DFT results

Within DFT-LDA, HfTiNO in R3m is found to have a calculated band gap of 0.0 eV. Within DFT (r2SCAN), Ti3VC2N2 in R3m is found to have a density of states within about 0.2 eV of the Fermi level of 0.400 states/eV per atom. SnPb3Te4 in R3m was studied in DFT-LDA (remark: doubtful: it includes the strain energy of another functional's geometry), where its formation energy equals -0.3 eV/atom. Within r²SCAN+D3(BJ), wurtzite GaN in P63mc is found to have a calculated band gap of 2.4 eV. When it is measured, the band gap is 3.39 eV (bulk). SiC in P63/mmc was studied in DFT (PBE), where its density equals 3.925 g/cm³, its mean distance to the nearest neighbour equals 2.040 Å, its lattice constant a equals 2.871 Å, its lattice constant c equals 4.753 Å and its shortest distance from Si to another atom equals 2.040 Å. Measurements on SiC (4H, P63mc) find a density of 3.16 g/cm³. Within MACE-MPA-0 (machine-learned potential), Cd2PI in P3m1 (+2% uniaxial strain along [11-20]) is found to have a lowest optical phonon at the zone centre (negative if imaginary) of 31.36 cm⁻¹. Within hybrid DFT (HSE06), Ga5N2As3 in Imm2 (at 12 GPa) is found to have a calculated band gap of 0.0 eV. Within GFN1-xTB (tight binding), Ge3Si5 in Cmm2 (-1.6% uniaxial strain along [010]) is found to have a lowest optical phonon at the zone centre (negative if imaginary) of 70.56 cm⁻¹.